First-principles data

Zinc incorporated on the copper sublattice in La3Cu2Al3 (P21/m, monoclinic) (site fraction 1/8) was studied in MACE-MPA-0 (machine-learned potential), where its substitution energy E_sub equals -0.14 eV.